DFT results

parallel bilayer of BN in Ab Ab stacking, under a vertical pressure of 0.5 GPa, sites lettered from the bottom, anions in capitals; r2SCAN+rVV10 (remark: not checked against measurements); energy (enthalpy) relative to Ab Bc stacking: 33.04 meV per unit cell; interlayer spacing between the facing atomic planes: 3.520 Å